With r2SCAN+U, we obtain for orthorhombic La1 Mo1 O4 (Cmcm) (temperature: 300 K) a lattice thermal conductivity within one 100 nm grain (a) of 6.2 W/(m K), a lattice thermal conductivity within one 100 nm grain (b) of 1.9 W/(m K) and a lattice thermal conductivity within one 100 nm grain (c) of 2.8 W/(m K). With HSE06 with spin–orbit coupling, we obtain for electrons in trigonal rubidium hexafluoroplatinate(IV) (Rb2PtF6) (P-3m1) (remark: The electrons are so heavy that they may hop rather than move in bands, which the calculation assumes) a Seebeck coefficient at 600 K (doping 1e+18 per cm³) of -824 μV/K, a Seebeck coefficient at 600 K (doping 1e+19 per cm³) of -626 μV/K, a Seebeck coefficient at 600 K (doping 1e+20 per cm³) of -427 μV/K and a Seebeck coefficient at 600 K (doping 1e+21 per cm³) of -226 μV/K. Calculations on electrons in rhombohedral silver bismuth sulfide (AgBiS2) (R-3m) with r2SCAN with spin–orbit coupling (remark: The undoped crystal's own electrons and holes change the coefficient by 10 μV/K or more up to 10¹⁹ per cm³ at 600 K and up to 10²⁰ at 900 K, and the second set's often at heavier doping and lower temperature too. Those values, of which some even have their sign reversed, hang on the gap, and on giving electrons and holes the same relaxation time. r2SCAN usually makes a gap too narrow. HSE06 gives these bands a gap of 0.67 eV) yield a Seebeck coefficient at 900 K (doping 1e+18 per cm³) of 127 μV/K, a Seebeck coefficient at 900 K (doping 1e+19 per cm³) of 23 μV/K, a Seebeck coefficient at 900 K (doping 1e+20 per cm³) of -180 μV/K and a Seebeck coefficient at 900 K (doping 1e+21 per cm³) of -95 μV/K. Calculations on electrons in triclinic cadmium hydrazinium sulfate (Cd(N2H5)2(SO4)2) (P-1) with HSE06 with spin–orbit coupling yield a highest power factor over relaxation time (300 K) of 4.1 ×10¹⁰ W/(m K² s), a highest power factor over relaxation time (600 K) of 11 ×10¹⁰ W/(m K² s) and a highest power factor over relaxation time (900 K) of 19 ×10¹⁰ W/(m K² s). With r2SCAN with spin–orbit coupling, we obtain for holes in monoclinic Cd1 Hg2 S3 (Cc) (remark: The undoped crystal's own electrons and holes change the coefficient by 10 μV/K or more up to 10¹⁹ per cm³ at 600 K and up to 10¹⁹ at 900 K, and the second set's often at heavier doping and lower temperature too. Those values, of which some even have their sign reversed, hang on the gap, and on giving electrons and holes the same relaxation time. r2SCAN usually makes a gap too narrow. HSE06 gives these bands a gap of 0.94 eV) a Seebeck coefficient at 600 K (doping 1e+18 per cm³) of 13 μV/K, a Seebeck coefficient at 600 K (doping 1e+19 per cm³) of 445 μV/K, a Seebeck coefficient at 600 K (doping 1e+20 per cm³) of 275 μV/K and a Seebeck coefficient at 600 K (doping 1e+21 per cm³) of 105 μV/K. With r2SCAN and r2SCAN+rVV10, we obtain for orthorhombic As1 S3 Y1 (Ama2) (remark: signs depend on the cell's orientation) an electrons' part of the Pockels coefficient (r42) of 1.11 pm/V, an electrons' part of the Pockels coefficient (r23) of 1.09 pm/V, an electrons' part of the Pockels coefficient (r33) of 1.22 pm/V, an electrons' part of the Pockels coefficient (r51) of 0.75 pm/V and an electrons' part of the Pockels coefficient (r13) of 0.78 pm/V. Calculations on tetragonal samarium oxychloride (SmOCl) (P4/nmm) (temperature: 300 K) with r2SCAN meta-GGA yield a median speed (heat carriers along the best direction) of 2.1 km/s and a median lifetime (heat carriers along the best direction) of 4.7 ps. With r2SCAN meta-GGA, we obtain for rhombohedral Ca3 O6 Rh1 Sc1 (R-3c) (temperature: 600 K) a frequency below which heat is carried in 100 nm grains (50%) of 105 cm-1 and a frequency below which heat is carried in 100 nm grains (90%) of 318 cm-1. Calculations on electrons in α-lanthanum disulfide (P21/c) with r2SCAN with spin–orbit coupling (remark: The undoped crystal's own electrons and holes change the coefficient by 10 μV/K or more up to 10¹⁸ per cm³ at 900 K, and the second set's often at heavier doping and lower temperature too. Those values hang on the gap, and on giving electrons and holes the same relaxation time. r2SCAN usually makes a gap too narrow. HSE06 gives these bands a gap of 1.33 eV) yield a highest power factor over relaxation time (300 K) of 2.9 ×10¹⁰ W/(m K² s), a highest power factor over relaxation time (600 K) of 7.9 ×10¹⁰ W/(m K² s) and a highest power factor over relaxation time (900 K) of 14 ×10¹⁰ W/(m K² s). With r2SCAN meta-GGA, we obtain for monoclinic Cu2 In2 Mg1 S5 (Cm) a rms displacement along one axis at 298 K (Cu) of 0.137 Å, a rms displacement along one axis at 298 K (Mg) of 0.115 Å, a rms displacement along one axis at 298 K (In) of 0.107 Å and a rms displacement along one axis at 298 K (S) of 0.104 Å. Calculations on costibite (cobalt antimony sulfide) with r2SCAN meta-GGA yield a formation energy of -0.36 eV per atom. Calculations on holes in Cu2InAlSe2S2 (P1) with r2SCAN with spin–orbit coupling (remark: The undoped crystal's own electrons and holes change the coefficient by 10 μV/K or more up to 10¹⁸ per cm³ at 900 K, and the second set's often at heavier doping and lower temperature too. Those values hang on the gap, and on giving electrons and holes the same relaxation time. r2SCAN usually makes a gap too narrow. HSE06 gives these bands a gap of 1.71 eV) yield a Seebeck coefficient at 900 K (doping 1e+18 per cm³) of 422 μV/K, a Seebeck coefficient at 900 K (doping 1e+19 per cm³) of 567 μV/K, a Seebeck coefficient at 900 K (doping 1e+20 per cm³) of 376 μV/K and a Seebeck coefficient at 900 K (doping 1e+21 per cm³) of 195 μV/K.